LAK on r2SCAN geometries predicts that an O atom (bonded to 2 In and 1 Ga; 3.77 Å from the defect) at an O vacancy holding two H (charge +2; as one H on metal and a hydroxyl; the missing O was bonded to 2 Ga and 1 Zn; nearest metals Ga at 1.7 Å, Ga at 1.9 Å, In at 4.0 Å, Ga at 4.0 Å and Zn at 4.2 Å) in a-InGaZnO<sub>4</sub> (low density, 5.24 g/cc) (remark: such values missed their lab check; a learned potential made the glass) has an electric quadrupole coupling constant C_Q of the O-17 nucleus of 4.35 MHz. DFT-r2SCAN predicts that an O atom (bonded to 2 In and 2 Zn at 1.98 to 2.31 Å) in amorphous In-Ga-Zn oxide (In:Ga:Zn = 2:1:1) (defect-free, quenched sample 4) (remark: such values missed their lab check; a learned potential made the glass; the sign means little, as η is near 1) has an electric quadrupole coupling constant C_Q of the O-17 nucleus of -1.33 MHz and an asymmetry parameter of the nuclear quadrupole interaction of 0.96. LAK on r2SCAN geometries predicts that an O atom (bonded to 1 In and 2 Zn; 3.65 Å from the defect) at an O vacancy holding one H (charge -1; as H on metal; the missing O was bonded to 3 In and 1 Zn; nearest metals In at 2.2 Å, In at 2.2 Å, Zn at 2.3 Å, In at 2.3 Å and Ga at 3.2 Å) in amorphous InGaZnO_x (In/Ga/Zn molar ratio 4/2/3) (remark: such values missed their lab check; a learned potential made the glass; it may ionize in a larger cell; metals trap two of the electrons, and in HSE06 such forms are almost never as stable as charge +1) has an electric quadrupole coupling constant C_Q of the O-17 nucleus of 3.78 MHz.